PBE predicts that a 2D form of ordered ZrTe0.25S0.75Se has a ΔE_f of -1.37 eV atom⁻¹.
PBE gives HfNbC2 in R-3m, No. 166 (remark: doubtful: it includes the strain energy of another functional's geometry) a ΔE_f of -0.85 eV atom⁻¹.
RPBE gives BPC2 in P2221, No. 17 (remark: doubtful: it includes the strain energy of another functional's geometry) a ΔE_f of 0.21 eV atom⁻¹.
PBE+D3 gives a 2D form of CuSnO2 in P4mm, No. 99 (1-layer-thick film) (remark: doubtful: it includes the strain energy of another functional's geometry) a ΔE_f of -0.76 eV atom⁻¹.
MACE-MPA-0 (machine-learned potential) predicts that PdPtS2 in I4122, No. 98 has a ΔE_f of -0.43 eV atom⁻¹.
LAK gives LaYScTl9 in P3m1 (remark: doubtful: it includes the strain energy of another functional's geometry) a ΔE_f of 0.01 eV atom⁻¹.
PBE predicts that ordered Mg0.5Zn0.5Al2O4 in F-43m, No. 216 has a ΔE_f of -2.76 eV atom⁻¹.
PET-MAD-S 1.6 (machine-learned potential) gives CuPt-ordered In0.5Ga0.5Sb a ΔE_f of -0.21 eV atom⁻¹.
MACE-MPA-0 (machine-learned potential) gives a 2D form of epsilon-GaSe (1-layer-thick film) (remark: doubtful: it includes the strain energy of another functional's geometry) a ΔE_f of -0.61 eV atom⁻¹.
LDA predicts that TeMoO6 in P4/mmm (remark: doubtful) has a ΔE_f of -1.68 eV atom⁻¹.
PBEsol gives Ti4Ru2C3N3 in Pm, No. 6 a ΔE_f of -0.72 eV atom⁻¹.
MACE-MPA-0 (machine-learned potential) gives Zr4CN3 in Pm-3m, No. 221 a ΔE_f of -1.58 eV atom⁻¹.